Computed values

Within r²SCAN, NiAs-type SnIr is found to have a worst-axis ρ<sub>0λ</sub> of 14.9 ×10⁻¹⁶ Ω m². ZnPt<sub>12</sub>Co<sub>3</sub> (space group P4/mmm, No. 123) was studied in r²SCAN, where its worst-axis ρ<sub>0λ</sub> equals 9.28 ×10⁻¹⁶ Ω m² and its transport spin polarization equals 23 %. GaRhSr<sub>4</sub> (space group C2/c, No. 15) was studied in r²SCAN, where its worst-axis ρ<sub>0λ</sub> equals 72.9 ×10⁻¹⁶ Ω m² and its transport spin polarization equals -2 %. Within r²SCAN, Al<sub>3</sub>Zn<sub>4</sub> (space group P-1, No. 2) is found to have a worst-axis ρ<sub>0λ</sub> of 7.35 ×10⁻¹⁶ Ω m². Ga<sub>3</sub>Ca<sub>2</sub>Si (space group Pmm2, No. 25) was studied in r²SCAN, where its worst-axis ρ<sub>0λ</sub> equals 31.7 ×10⁻¹⁶ Ω m². Within r²SCAN, Sr2Zn5Si3 (space group P4mm) is found to have a worst-axis ρ<sub>0λ</sub> of 62.8 ×10⁻¹⁶ Ω m². Within r²SCAN, ZnAu<sub>2</sub>AgMg<sub>2</sub>Sc<sub>2</sub> (space group P-4m2, No. 115) is found to have a worst-axis ρ<sub>0λ</sub> of 12.6 ×10⁻¹⁶ Ω m². Within r²SCAN, InZnY (space group P6<sub>3</sub>mc, No. 186) is found to have a worst-axis ρ<sub>0λ</sub> of 116 ×10⁻¹⁶ Ω m². Within r²SCAN, Ba2AuIn3Ga4 (space group P-4m2) is found to have a worst-axis ρ<sub>0λ</sub> of 45.9 ×10⁻¹⁶ Ω m². Within r²SCAN, AuPd<sub>5</sub>Fe<sub>6</sub> (space group Immm, No. 71) is found to have a worst-axis ρ<sub>0λ</sub> of 10.2 ×10⁻¹⁶ Ω m² and a transport spin polarization of 49 %. ordered Hf<sub>0.5</sub>Zr<sub>0.5</sub>B<sub>2</sub> (space group Immm, No. 71) was studied in r²SCAN, where its worst-axis ρ<sub>0λ</sub> equals 23.7 ×10⁻¹⁶ Ω m². Within r²SCAN, MgIn5Sn4 (space group P4/mmm) is found to have a worst-axis ρ<sub>0λ</sub> of 9.29 ×10⁻¹⁶ Ω m². Within r²SCAN, Pd<sub>14</sub>VHf (space group P4/mmm, No. 123) is found to have a worst-axis ρ<sub>0λ</sub> of 14.4 ×10⁻¹⁶ Ω m² and a transport spin polarization of 1 %. Sr6Au5As (space group Immm) was studied in r²SCAN, where its worst-axis ρ<sub>0λ</sub> equals 37.3 ×10⁻¹⁶ Ω m². Ga<sub>6</sub>In<sub>12</sub>Ge (space group R-3, No. 148) was studied in r²SCAN, where its worst-axis ρ<sub>0λ</sub> equals 17.0 ×10⁻¹⁶ Ω m². V2Co3Ir3 (space group Pmmm) was studied in r²SCAN, where its worst-axis ρ<sub>0λ</sub> equals 26.3 ×10⁻¹⁶ Ω m².